compound	symmetry	case	theory	remark	result
BiZnInS4	Imma	-	r²SCAN+SOC	The undoped crystal's own electrons and holes change the coefficient by 10 μV/K or more up to 10¹⁹ per cm³ at 900 K, and the second set's often at heavier doping and lower temperature too. Those values hang on the gap, and on giving electrons and holes the same relaxation time. r2SCAN usually makes a gap too narrow. HSE06 gives these bands a gap of 1.20 eV	600 K intrinsic carrier concentration 2.8e+16 cm⁻³; 900 K intrinsic carrier concentration 7e+17 cm⁻³
Sb2S3	P21/m	-	r²SCAN+SOC	The undoped crystal's own electrons and holes change the coefficient by 10 μV/K or more up to 10¹⁸ per cm³ at 900 K, and the second set's often at heavier doping and lower temperature too. Those values hang on the gap, and on giving electrons and holes the same relaxation time. r2SCAN usually makes a gap too narrow. HSE06 gives these bands a gap of 1.41 eV	intrinsic thermopower along the most conductive direction at 600 K 33 uV/K; intrinsic thermopower along the most conductive direction at 900 K -34 uV/K; intrinsic Seebeck coefficient along the second most conductive axis at 600 K -300 uV/K; intrinsic Seebeck coefficient along the second most conductive axis at 900 K -127 uV/K; thermoelectric power of the undoped crystal along its least conducting principal axis at 600 K -588 uV/K; thermoelectric power of the undoped crystal along its least conducting principal axis at 900 K -405 uV/K
AuSn	P21/m	-	DFT-r2SCAN	-	vibrational contribution to the free energy at 50 K 13 meV/atom; vibrational contribution to the free energy at 100 K 3 meV/atom; vibrational contribution to the free energy at 200 K -33 meV/atom; vibrational contribution to the free energy at 298 K -80 meV/atom; vibrational contribution to the free energy at 600 K -271 meV/atom; vibrational contribution to the free energy at 1000 K -584 meV/atom
Ba2ZnS3	Pnma	at T = 300 K	r²SCAN+rVV10	-	frequency at 50% cumulative lattice thermal conductivity for 100 nm grains 46 cm⁻¹; frequency at 90% cumulative lattice thermal conductivity for 100 nm grains 106 cm⁻¹
La2BiN	P4/nmm	electrons in the conduction band	r²SCAN+SOC	The undoped crystal's own electrons and holes change the coefficient by 10 μV/K or more up to 10²⁰ per cm³ at 300 K, up to 10²⁰ at 600 K and up to 10²⁰ at 900 K, and the second set's often at heavier doping and lower temperature too. Those values, of which some even have their sign reversed, hang on the overlap, and on giving electrons and holes the same relaxation time. r2SCAN can close a real gap. HSE06 gives these bands no gap	(PF/τ)_max (300 K) 3.1 ×10¹⁰ W/(m K² s); (PF/τ)_max (600 K) 9.2 ×10¹⁰ W/(m K² s); (PF/τ)_max (900 K) 18 ×10¹⁰ W/(m K² s)
2H-MoS2	-	electrons in the conduction band	HSE06+SOC	-	thermoelectric power (TEP) at room temperature with doping of 1e+18 per cubic centimetre -588 uV/K; thermoelectric power (TEP) at room temperature with doping of 1e+19 per cubic centimetre -390 uV/K; thermoelectric power (TEP) at room temperature with doping of 1e+20 per cubic centimetre -198 uV/K; thermoelectric power (TEP) at room temperature with doping of 1e+21 per cubic centimetre -67 uV/K
NiPSe3	C2/m	-	r²SCAN+rVV10 and PBEsol+U	-	static relative permittivity 11.8
Co3N	P6322	-	DFT-r2SCAN	-	thermal expansion coefficient along the a axis at room temperature 9.2 ppm/K; axial thermal expansivity (1/b)(db/dT) at room temperature 9.2 ppm/K; linear thermal expansion coefficient along the c axis at room temperature 10.4 ppm/K
Ba2OSe	P4/nmm	electrons in the conduction band	r²SCAN+SOC	-	thermoelectric power (TEP) at 600 K with doping of 1e+18 per cubic centimetre -500 uV/K; thermoelectric power (TEP) at 600 K with doping of 1e+19 per cubic centimetre -305 uV/K; thermoelectric power (TEP) at 600 K with doping of 1e+20 per cubic centimetre -130 uV/K
KH3F4	R-3c	-	DFT-r2SCAN	-	frequency ω of the strongest infrared-active mode 2813 cm⁻¹; band strength A of the most intense IR absorption 7542 km/mol; total IR intensity 8993 km/mol; largest ωLO among the polar modes 3011 cm⁻¹
SrAlB3O7	Cmme	at 600 K	DFT-r2SCAN	-	phonon frequency at which cumulative κ_lat reaches 50% of the total 119 cm⁻¹; phonon frequency at which cumulative κ_lat reaches 90% of the total 578 cm⁻¹
CaMgSnO4	Imma	at 300 K	DFT-r2SCAN	-	phonon frequency at which cumulative κ_lat reaches 50% of the total 72 cm⁻¹; phonon frequency at which cumulative κ_lat reaches 90% of the total 205 cm⁻¹
CeMg2H7	P41212	-	DFT-r2SCAN	-	enthalpy of formation -0.41 eV/atom
claudetite (As2O3)	P21/c	at T = 300 K	r²SCAN+rVV10	-	intragrain lattice thermal conductivity along a for a grain size of 100 nm 2.6 W/m·K; b-axis lattice thermal conductivity of a single 100 nm grain 0.96 W/m·K; lattice thermal conductivity κL of an individual 100 nm crystallite along the c axis 2.0 W/m·K
Ta2MoO6	P-31m	-	r²SCAN+U	-	DOS-weighted average phonon frequency ωav 365 cm⁻¹; first-moment Debye temperature 701 K; width of the largest phonon bandgap 0 cm⁻¹; zero-point energy correction 67.9 meV/atom; isochoric specific heat capacity (298 K) 0.307 J/g·K
BaLaAuSe3	Cmcm	-	r²SCAN+rVV10 and r²SCAN	-	frequency ω of the strongest infrared-active mode 126 cm⁻¹; band strength A of the most intense IR absorption 421 km/mol; total IR intensity 1234 km/mol; largest ωLO among the polar modes 198 cm⁻¹